Calculated properties

As measured, GeSe (Pnma) has a refractive index of 4.25 (at 589 nm). Within TASK, germanium selenide [#139] (remark: doubtful) is found to have a refractive index at 589 nm of 5.892.
Within HSE12, intermetallic Sr4AuHg3 [#25] is found to have a density of states within about 0.2 eV of the Fermi level of 0.590 states/eV per atom.
Within r²SCAN, MnFe3Co3Ni [P4mm] is found to have a density of states within about 0.2 eV of the Fermi level of 0.496 states/eV per atom, a spin polarisation near the Fermi level of -47.18 % and a largest spin moment on one atom of 3.546 μB.
PbGeSeO6 [P312] (on the lattice of PbGeTeO6) was studied in r²SCAN, where its shear modulus (Hill average) equals 51.74 GPa, its Young's modulus (Hill average) equals 130.2 GPa, its elastic constant C11 equals 222.0 GPa, its elastic constant C12 equals 78.30 GPa and its elastic constant C13 equals 38.43 GPa.
iron copper oxide (Fe3CuO) [#221] was studied in PET-OMat-S (machine-learned potential), where its volume equals 14.1 Å³/atom.
Fe2Rh8Zn2SnPb3 [#139] (uniaxially strained by -0.8% along [001]) was studied in HSE12s, where its calculated band gap equals 0.00 eV.
barium nickel palladium oxide (Ba2NiPdO6) [#146] was studied in HSE, where its density equals 6.124 g/cm³, its mean distance to the nearest neighbour equals 2.015 Å, its lattice constant a equals 5.399 Å, its lattice constant c equals 17.27 Å and its mean distance from the Ba site to its 6 nearest neighbours equals 2.710 Å.
In the lab, VB2 (P6/mmm) shows a bulk modulus of 322 GPa. Within r²SCAN, hexagonal vanadium diboride is found to have a bulk modulus of 296 GPa.
calcium bismuth indium sulfide (Ca2BiInS5) [#36] (under 6 GPa) was studied in GGA-PBEsol, where its volume equals 20.7 Å³/atom.
Within HISS, intermetallic TaRu4Al3 [#123] is found to have a density of states within about 0.2 eV of the Fermi level of 0.247 states/eV per atom, a shear modulus (Hill average) of 143.9 GPa, a Young's modulus (Hill average) of 363.7 GPa, an elastic constant C11 of 462.4 GPa, an elastic constant C12 of 158.4 GPa and an elastic constant C13 of 145.9 GPa.
yttrium scandium indium nitride (Y2Sc2InN5) [#12] was studied in MACE-MPA-0 (machine-learned potential), where its bulk modulus equals 175 GPa.
potassium thallium gold iodide (KTlAu2I4) [#23] (-2.4% isotropic strain within the (010) plane) was studied in r²SCAN, where its calculated smallest direct gap equals 2.901 eV.
Ge2SeTe [#8] was studied in DFT-LDA (remark: doubtful: the gap is so narrow that the bands may be inverted), where its mean electron effective mass equals 0.15 m_e.
intermetallic IrAgCu2Al4 [#156] (uniaxially strained by -0.8% along [0001]) was studied in GGA-PBEsol, where its volume equals 14.8 Å³/atom.
calcium titanium bromide (CaTiBr6) [#148] was studied in r²SCAN, where its formation energy equals -1.79 eV/atom.
Within GGA-PBEsol, Zr3C2N [#71] is found to have a calculated band gap of 0.00 eV.
Within OFR2, TiSn3S4Te4 [#5] (-1.5% isotropic strain within the (100) plane) is found to have a density of states within about 0.4 eV of the Fermi level of 0.384 states/eV per atom.
Within HSE, YPd6Sb [P4/mmm] is found to have a density of states within about 0.2 eV of the Fermi level of 0.336 states/eV per atom.
tungsten digermanide [#180] was studied in MS-PBEl, where its density of states within about 0.2 eV of the Fermi level equals 0.274 states/eV per atom.
CdI2-type hafnium ditelluride (+3.6% [11-20]/[0001] shear strain) was studied in r²SCAN+rVV10, where its density of states within about 0.2 eV of the Fermi level equals 0.168 states/eV per atom and its mean Fermi velocity equals 3.697 10⁵ m/s.
lanthanum vanadite [#74] was studied in WC, where its net magnetic moment equals 0.00 μB/atom.
Within AM05, Cu3SbSe4 [#121] (uniaxially strained by +2% along [001]) is found to have a density of states within about 0.2 eV of the Fermi level of 0.396 states/eV per atom, an energy relative to the unstrained cell of 1.032 meV/atom and a uniaxial stress, positive in tension of 0.699 GPa.
Within EV93, zircon-type lanthanum vanadate (remark: doubtful) is found to have a hole mass (harmonic mean over directions) of 1.673 m_e.
Within PET-OMat-S (machine-learned potential), intermetallic MgZrPdAg [#216] is found to have a formation energy of -0.41 eV/atom.